reaction CCCCC* → CCC* + C2* on Ni-terminated δ-Ni₂Si(100) (axes b < a < c)
functional: rev-vdW-DF2
remark: the surface itself rearranges
transition-state C–C bond length for the bond being broken: 1.85 Å
ν_imag of the transition state (magnitude, slab frozen): 403 cm^-1
Bader charge on the adsorbate in the transition state (net): -2.54 e
ZPE(TS) − ZPE(reactant state): -0.05 eV